Calculated properties

Ti₆PdSb in #200 by PBEsol → electronic density of states near the Fermi level (within about 0.2 eV) 0.978 states/eV per atom, G_Hill 64.56 GPa, isotropic Young's modulus in the Voigt–Reuss–Hill (VRH) scheme 167.5 GPa, second-order elastic constant C11 237.4 GPa, second-order elastic constant C12 87.72 GPa, second-order elastic constant C44 58.48 GPa
HfSiO₄ (hafnium orthosilicate) in #141 by PBEsol+SOC → computed band gap 5.37 eV [experimental value: HfSiO4 (amorphous): band gap 6.0 eV]